Calculated properties

Calculations on a (001) film of MnB (about 8 Å thick, with Cr for the outermost Mn) with DFT (r2SCAN) (remark: doubtful) yield a work function of 4.74 eV.
Calculations on the (100) AlTi2As surface (Imm2) (5.1 Å thick layer) with DFT (PBE) yield a surface energy of 1.42 J/m².
With DFT (PBEsol), we obtain for Ga2InN3 (Cm) a lattice constant a of 17.10 Å, a lattice constant b of 3.284 Å and a lattice constant c of 5.725 Å.
Calculations on Zn3SSe2 (P3m1) with PET-MAD-S 1.6 (machine-learned potential) yield a volume of 21.7 Å³ per atom.
With PET-OMat-S+D3(BJ) (machine-learned potential), we obtain for ordered InAs0.25P0.75 (Amm2) a formation energy of -0.18 eV per atom.
Calculations on the (11-20) VMnN2 surface (R-3m) (4.3 Å thick layer) with DFT (PBE) yield a net magnetic moment of 0.85 μB per atom.
With HSE06@PBE, we obtain for the (10-10) 2H-GeC surface (8.4-Å-thick slab passivated with hydrogen) an ionization potential of 4.97 eV.
Calculations on the (010) PtZrSi surface (Pnma) (3.9 Å thick layer) with DFT (PBEsol) yield a work function of 4.39 eV.
Calculations on Ni substituting for Cd in LiPt6Cd (P4/mmm) (1 in 4) with DFT (r2SCAN) yield a density of states within about 0.4 eV of the Fermi level of 0.704 states/eV per atom and a spin polarisation near the Fermi level of -6.36 %.
With HSE06@PBE, we obtain for neutral interstitial selenium in ZrSeF2 (P4/mmm) (32 atoms per supercell) a theoretical widest gap near the Fermi level of 1.745 eV and a theoretical gap between filled and empty levels of 1.745 eV.
With rVV10, we obtain for a two-dimensional crystal of AuI (P4_2/ncm) (2 monolayers) an ionization potential of 4.90 eV.
Calculations on the (10-10) CrF3 surface (R-3c) (7.1 Å thick layer) with DFT (r2SCAN) yield an electron affinity of 5.74 eV.